Computed values

formula; case; method; remark; result
adsorbed O3 on the iridium (211) surface already bearing 1.6 methylcyclopentadienyl groups per square nanometer; supercell area of 1.82 nm²; rev-vdW-DF2; "this method missed its lab check on clean surfaces; includes a transfer of charge that depends on the cell, and is probably overstated; an adsorbed state may be short-lived; only a state on top of the layer, and a chemisorbed one may have been missed; it may split as it lands"; adsorption energy E_ads (negative = bound) -0.87 eV
PF3 adsorbed on Ni/Si-terminated NiSi(010) (axes b < a < c); -; optB88-vdW//rev-vdW-DF2; the same calculation in rev-vdW-DF2 missed its lab check; "adsorption energy E_ads (negative = bound) -1.04 eV; formation energy w.r.t. HF(g) + PH3(g) + H2(g) -2.58 eV"
WO2Cl2 on Si-terminated tetragonal WSi2(112) with 14.5 preadsorbed Si atoms/nm²; supercell area of 1.24 nm²; r2SCAN+rVV10//rev-vdW-DF2; "the same calculation in rev-vdW-DF2 missed its lab check on clean surfaces; the surface itself rearranges; the search may have missed a lower arrangement of the layer"; adsorption energy E_ads (negative = bound) -2.48 eV
Cu(Me-amd) adsorbed on Al/Cu-terminated η2-CuAl(001) (axes b < c < a); Me-amd: N,N'-dimethylacetamidinate; rev-vdW-DF2; this method missed its lab check; "adsorption energy E_ads (negative = bound) -4.51 eV; energy of formation from Cu(s), CH4(g), NH3(g) and H2(g) 3.00 eV"
Ni(CH2CHCH2)2 adsorbed on Si-terminated NiSi2(111) precovered with 7.8 H per nm²; 1.15 nm² cell; optB88-vdW//rev-vdW-DF2; "the same calculation in rev-vdW-DF2 missed its lab check on clean surfaces; the layer rearranges into a higher form than its reference, and a lower one may exist"; "adsorption energy E_ads (negative = bound) -1.53 eV; ΔΔE_ads vs. clean surface (positive = weaker binding) 1.46 eV"
acetic acid adsorbed on GaAs(110), with one OH on each top Ga and one H on each top As; 0.74 intact molecules per nm²; ωB97M-V//r2SCAN+rVV10; "not checked against measurements; the surface is metastable, as it has a lower form"; adsorption energy (negative if bound) -0.90 eV
HBr + bare WC(0001) (W-terminated) system; 1.14 intact molecules per nm²; rev-vdW-DF2; "the same calculation in r2SCAN+rVV10 missed its lab check; at best metastable, as a reacted form is lower in r2SCAN+rVV10"; adsorption energy (negative if bound) -0.47 eV
Ni(dmap)2 adsorbed on Al/Ni-terminated NiAl(110) precovered with 1.2 dmap per nm²; 1.64 nm² cell, dmap: 1-dimethylamino-2-propoxide; RPBE//rev-vdW-DF2; "the same calculation in rev-vdW-DF2 missed its lab check on clean surfaces; the layer has a lower arrangement that the search missed; the search may have missed a lower arrangement of the layer"; "adsorption energy E_ads (negative = bound) 0.93 eV; ΔΔE_ads vs. clean surface (positive = weaker binding) 1.22 eV"
WCl5 adsorbed on bare Pd(111); coverage 0.95 per nm², intact; vdW-DF2; "the same calculation in r2SCAN+rVV10 missed its lab check; the program warned about an electronic state"; adsorption energy (negative if bound) -1.74 eV
acetylacetone (enol) adsorbed on GaN(10-10), with one F on each top Ga and one H on each top N; coverage 1.01 per nm², intact; ωB97M-V//r2SCAN+rVV10; not checked against measurements; adsorption energy (negative if bound) -0.89 eV
ZrCp(NMe2)3 adsorbed on a free monolayer of WSe2; 0.66 intact molecules per nm²; rev-vdW-DF2//r2SCAN+rVV10; not checked against measurements; adsorption energy (negative if bound) -0.68 eV
O3 on β-Si3N4(0001) with 6.0 Cl and 6.0 NH per nm²; 0.67 intact molecules per nm²; ωB97M-V//r2SCAN+rVV10; "not checked against measurements; at best metastable, as a reacted form is lower in r2SCAN+rVV10"; adsorption energy (negative if bound) -0.17 eV
Ru(Me-amd)2(CO)2 adsorbed on Ru(0001); Me-amd: N,N'-dimethylacetamidinate; RPBE//rev-vdW-DF2; the same calculation in rev-vdW-DF2 missed its lab check; adsorption energy E_ads (negative = bound) -0.78 eV
SiMe3(NMe2) adsorbed on bare monoclinic ZrO2(001); 0.93 intact molecules per nm²; ωB97M-V//r2SCAN+rVV10; "not checked against measurements; the surface is metastable, as it has a lower form; a bond of the surface opens"; adsorption energy (negative if bound) -1.91 eV
SiH4 adsorbed on Ni-terminated δ-Ni2Si(100) (axes b < a < c) precovered with 2.9 CH2CHCH2 per nm²; 1.05 nm² cell; optB88-vdW//rev-vdW-DF2; "the same calculation in rev-vdW-DF2 missed its lab check on clean surfaces; the layer rearranges into a higher form than its reference, and a lower one may exist"; "adsorption energy E_ads (negative = bound) -1.17 eV; ΔΔE_ads vs. clean surface (positive = weaker binding) 0.38 eV"
HCl adsorbed on Al/Rh-terminated RhAl(110) precovered with 6.9 Cl per nm²; 1.01 nm² cell; rev-vdW-DF2; "this method missed its lab check on clean surfaces; an adsorbed state may be short-lived"; adsorption energy E_ads (negative = bound) -0.34 eV